Sr2HfSnO6 (space group I4/m) was studied in MACE-MPA-0 (machine-learned potential) (remark: without LO-TO splitting), where its highest phonon wavenumber at q = 0 (without LO–TO splitting) equals 744 cm⁻¹. ordered Cs0.5K0.5 (space group Pm-3m, no. 221) (-3% biaxial strain parallel to (001)) was studied in DFT (r2SCAN), where its density of electronic states g(E) within roughly 0.2 eV on either side of the Fermi level equals 0.918 states/eV per atom, its average Fermi velocity equals 4.857 10⁵ m/s, its energy difference ΔE with respect to the unstrained lattice equals -0.067 meV/atom and its half-trace of the in-plane stress tensor (compression negative) equals -0.004 GPa. Ag2NaSbTe4 (space group I-42m, no. 121) was studied in DFT (PBEsol), where its formation enthalpy equals -0.12 eV atom⁻¹. Within DFT-LDA, antifluorite K2S is found to have a calculated band gap Eg of 2.33 eV. Within hybrid DFT (HSE06), a sheet of CdF2 is found to have a CBM depth below vacuum of 4.24 eV. Within DFT (PBE), a sheet of ZrPtS4 (+2% uniaxial strain in its plane, at right angles to a shortest lattice vector, other dimensions held) is found to have an energy difference ΔE with respect to the unstrained lattice of 1.910 meV/atom and a uniaxial membrane stress (negative in compression) of 0.930 N/m. Within PBE+D3(BJ), ReZrS4 (space group P-6m2, no. 187) (+1% biaxial strain parallel to (0001)) is found to have a cell volume per atom of 19.7 Å^3/atom. Within DFT (r2SCAN), Mo2Zr Laves phase (uniaxial [110] strain of +1.6%, laterally clamped) is found to have an avg. NN distance rNN of 2.844 Å, a shortest Zr–X distance (X in the first shell) of 3.148 Å and a maximum first-shell Zr–neighbour separation r_max of 3.322 Å. Within WC, CrZr2B2 (space group P4/mbm, no. 127) (ferromagnetic) is found to have a magnetization M of 0.17 μ_B/atom. ordered Sn0.75Si0.25C (space group P-43m, no. 215) (+1.6% biaxial strain parallel to (001)) was studied in DFT-LDA, where its frequency of the lowest Γ-point optical mode (negative values denote imaginary frequencies) equals 141.1 cm⁻¹, its orientationally averaged electronic relative permittivity εr,∞ equals 9.184 and its polarization-averaged long-wavelength refractive index equals 3.030. Within MACE-MPA-0 (machine-learned potential), Ta2Si (space group P-3m1, no. 164) is found to have a cell volume per atom of 16.9 Å^3/atom. Within DFT (PBEsol), Sn2InAu9 (space group P2, no. 3) ((001) in-plane biaxial strain of +3.6%, no out-of-plane cell relaxation) is found to have a density of electronic states g(E) within roughly 0.4 eV on either side of the Fermi level of 0.329 states/eV per atom and a half-trace of the in-plane stress tensor (compression negative) of 7.589 GPa. Within HSE06@PBE, a 2D sheet of GeSb2Se2Te2 (remark: doubtful) is found to have a CBM depth below vacuum of 3.87 eV. Within DFT (PBEsol), YGaAl2N4 (space group P-42m) (-1% uniaxial strain along [001]) is found to have a cell parameter a of 4.619 Å, a cell parameter along the c axis of 4.632 Å, a ρ of 4.514 g/cm³, an avg. NN distance rNN of 1.969 Å, a shortest Ga–X distance (X in the first shell) of 1.996 Å and a maximum first-shell Ga–neighbour separation r_max of 1.996 Å. Within PBE+D3(BJ), rock-salt AgCl (space group Fm-3m) (+0.8% biaxial strain in the (111) plane) is found to have an energy difference ΔE with respect to the unstrained lattice of 0.181 meV/atom and a half-trace of the in-plane stress tensor (compression negative) of 0.161 GPa. Within DFT (PBEsol), Au4Ge3Si3 (space group P-6m2) is found to have a cell volume per atom of 19.1 Å^3/atom. In2B3N5 (space group Fmm2, no. 42) (external pressure of 0.5 GPa) was studied in rev-vdW-DF2 (remark: doubtful), where its me* equals 0.56 m0. Within AM05, ordered W0.5Mo0.5 (space group Cmmm, no. 65) is found to have a frequency of the lowest Γ-point optical mode (negative values denote imaginary frequencies) of 145.6 cm⁻¹. ordered Mo0.875W0.125 (space group Im-3m, no. 229) (-1% [001] uniaxial strain) was studied in r2SCAN+rVV10 (remark: doubtful), where its density of electronic states g(E) within roughly 0.2 eV on either side of the Fermi level equals 0.489 states/eV per atom. Hf2PbBaO6 (space group Amm2, no. 38) was studied in rSCAN, where its calculated band gap Eg equals 4.22 eV. A sheet of WS2 (+0.8% biaxial strain in its plane) was studied in PET-OMat-S (machine-learned potential) (remark: without LO-TO splitting), where its highest phonon wavenumber at q = 0 (without LO–TO splitting) equals 422 cm⁻¹. Within DFT (PBEsol), ordered ZrGe0.5Si0.5O4 (space group Cmm2, no. 35) is found to have a formation enthalpy of -2.76 eV atom⁻¹. TiHf2N3 (space group Immm, no. 71) (-1.5% biaxial strain parallel to (010)) was studied in DFT (PBEsol), where its density of electronic states g(E) within roughly 0.2 eV on either side of the Fermi level equals 0.358 states/eV per atom, its energy difference ΔE with respect to the unstrained lattice equals 10.78 meV/atom and its half-trace of the in-plane stress tensor (compression negative) equals -10.98 GPa. ordered PbS0.25Se0.75 (space group P-6m2, no. 187) was studied in DFT (PBEsol) (remark: doubtful), where its orientationally averaged electronic relative permittivity εr,∞ equals 11.55 and its polarization-averaged long-wavelength refractive index equals 3.398. Within DFT (PBE), Al6N5P (space group Cm, no. 8) (-3% biaxial strain parallel to (001)) is found to have a calculated lowest direct bandgap of 0.413 eV. Within GW (G0W0@PBE), tetragonal YOCl (space group P4/nmm) is found to have a calculated band gap Eg of 6.83 eV. ordered Sn0.2Si0.8C (space group P3m1, no. 156) was studied in PET-OMAD-S (machine-learned potential), where its formation enthalpy equals 0.04 eV atom⁻¹. Within rSCAN, SnCdTi4C2 (space group P-6m2, no. 187) (+2.4% biaxial strain parallel to (0001)) is found to have a density of electronic states g(E) within roughly 0.2 eV on either side of the Fermi level of 0.361 states/eV per atom. GaSrSiH (space group P3m1, no. 156) was studied in DFT (PBE), where its frequency of the lowest Γ-point optical mode (negative values denote imaginary frequencies) equals 121.0 cm⁻¹. Al4Ga4N5P3 (space group Pm, no. 6) (-2.25% [001] uniaxial strain) was studied in DFT (PBE), where its maximum first-shell Ga–neighbour separation r_max equals 2.289 Å and its strain averaged over the two transverse directions equals 0.677 %. NaLuAl4 (space group Pm) (on the lattice of NaScAl4) was studied in DFT (PBEsol), where its calculated band gap Eg equals 0.00 eV. Within SevenNet-0 (machine-learned potential), HfAl2SrO6 (space group I-42m, no. 121) is found to have a frequency of the lowest Γ-point optical mode (negative values denote imaginary frequencies) of -220.1 cm⁻¹.